{"formula": "amorphous SiO2 with 4.1 OH per nm²", "case": "reaction O-H* + Hf(NMe2)4 → O-Hf(NMe2)3* + HNMe2 (Hf(NMe2)4 = tetrakis(dimethylamido)hafnium) at a full inhibitor layer of 1,2,4-triazole (bound by triazole + OH* → C2H2N3* + H2O; 3.4 per nm²), 1.45 nm² cell", "xc": "ωB97M-V//r2SCAN+rVV10", "remark": "not checked against measurements; one patch of a glass that a learned potential made; other bonds change too; the slab has a lower form", "E(adsorbed products) − E(separated reactants) [eV]": -2.31, "energy of the separated products relative to the separated reactants [eV]": -1.81}
{"formula": "clean (110) surface of tungsten", "case": "surface W atom (bonded to 10 W, and to C of the adsorbate; level with the adsorbate-free surface's top heavy atom) beside intact adsorbed aniline, coverage 0.88 per nm²", "xc": "RPBE ΔSCF on r2SCAN+rVV10 geometries", "remark": "its lab check passed, but had no case like this", "EB(W 4f7/2) (EF = 0, calibrated to one experimental line) [eV]": 31.18, "ΔBE(W 4f7/2) vs. the substrate peak [eV]": -0.21}